When the (110) facet of cubic MnNi2Zn [Fm-3m] (4.0 Å film) is calculated with PBEsol+SOC, the density of states within about 0.2 eV of the Fermi level is 0.483 states/eV per atom, the largest spin moment on one atom is 3.866 μB and the largest orbital moment on one atom, in size is 0.024 μB.
When the (100) facet of tetragonal LaPdSb2 [P4/nmm] (6.7 Å film) is calculated with r2SCAN, the density of states within about 0.2 eV of the Fermi level is 0.785 states/eV per atom.
When the (110) surface of Ba2CuZn [Amm2] (9.8 Å film) is calculated with HSE12, the density of states within about 0.2 eV of the Fermi level is 0.695 states/eV per atom.
We ran WC on a (110) film of Al5Cu4Rh (about 9 Å thick ({310} on the underlying cubic axes), with Ag for the outermost Cu) and found that its density of states within about 0.2 eV of the Fermi level is 0.341 states/eV per atom.
When Au3Ag2 [I4/mmm] is calculated with HSE06 (remark: doubtful), the density of states within about 0.2 eV of the Fermi level is 0.197 states/eV per atom.
When the (10-10) facet of hexagonal BP2Ti6 [P-62m] (16.9 Å film) is calculated with PBEsol, the density of states within about 0.2 eV of the Fermi level is 0.799 states/eV per atom.
We ran r2SCAN+SOC on the (001) facet of tetragonal Pt8Ta [I4/mmm] (5.9 Å film) and found that its density of states within about 0.2 eV of the Fermi level is 0.938 states/eV per atom.
When trigonal Ag2Pt [P-3m1] is calculated with MGGAC, the density of states within about 0.2 eV of the Fermi level is 0.350 states/eV per atom and the mean Fermi velocity is 9.287 10⁵ m/s.
When the (10-11) facet of trigonal PdRh [P-3m1] (9.1 Å film) is calculated with r2SCAN, the density of states within about 0.2 eV of the Fermi level is 1.771 states/eV per atom.
We ran PBEsol on the (010) facet of orthorhombic C5MoTa2Zr2 [Imm2] (4.5 Å film) (remark: doubtful) and found that its density of states within about 0.2 eV of the Fermi level is 0.362 states/eV per atom.
We ran PBEsol on Y2NiAs2 [P63/mmc] and found that its density of states within about 0.2 eV of the Fermi level is 0.287 states/eV per atom, its shear modulus (Hill average) is 54.37 GPa, its Young's modulus (Hill average) is 138.8 GPa, its elastic constant C11 is 182.2 GPa, its elastic constant C12 is 80.33 GPa and its elastic constant C13 is 71.77 GPa.
We ran r2SCAN+SOC on tetragonal RuSb2Y [P4/nmm] and found that its density of states within about 0.2 eV of the Fermi level is 0.371 states/eV per atom.
When a sheet of SnGeIn4Te8 [C2/m] (1 layer) is calculated with optB88-vdW, the density of states within about 0.2 eV of the Fermi level is 0.275 states/eV per atom.
When the (100) facet of tetragonal La2Sn2Sr [P4/mbm] (4.5 Å film) is calculated with AM05, the density of states within about 0.2 eV of the Fermi level is 1.195 states/eV per atom.
When a (110) film of AlCo2Si (about 8 Å thick (on the ordered crystal's own axes), with Zn for the outermost Al) is calculated with GAM, the density of states within about 0.2 eV of the Fermi level is 0.623 states/eV per atom, the spin polarisation near the Fermi level is -18.90 % and the largest spin moment on one atom is 0.804 μB.
When the (100) facet of tetragonal Bi2CuO4 [I4/mmm] (5.9 Å film) is calculated with PBEsol, the density of states within about 0.2 eV of the Fermi level is 0.341 states/eV per atom.